cadmium lead sulfide (CdPbS2) [P4/mmm, no. 123], at a pressure of 6 GPa by PBE → V/N 22.1 Å³/atom
CdGeI4, free-standing 2D crystal by GLLB-SC → calculated minimum direct band gap 3.444 eV